compound; case; method; remark; isotropic ¹³C hyperfine coupling a [MHz]; axial ¹³C hyperfine coupling b (A∥ = a + 2b) [MHz]; net spin on the atom (in its Voronoi cell) [electrons]
4H-SiC; Be_Si–F_C center, 4H polytype, charge 0, spin 1/2, on the hexagonal site of Si and the quasi-cubic site of C, about C1 symmetry, nucleus: C with 4 Si at 1.88 to 1.89 Å, 4.6 Å from the atom with the most spin; PBEsol on HSE06 geometries; this charge is never the stable one; 17.7; 1.34; 0.015